Calculated properties

PBEsol on r2SCAN+rVV10 geometries predicts that a free-standing HfO2 slab (parent phase: tetragonal P42/nmc, orientation: (001), cation layers: 2) (indexed with a = 3.6 Å, b = 3.6 Å, c = 5.2 Å, slab cell relaxed in plane at fixed symmetry, per-area values normalized to the as-cut area, no adsorbates) (remark: not checked against measurements; keeps its phase only while its symmetry is held) has a γ_surf (mean of both faces) of 0.72 J m⁻², a total energy relative to the bulk m-phase (P21/c) of 704.9 meV per cation and an absolute electrostatic potential energy difference between the vacuum regions on either side of the slab of 0.00 eV.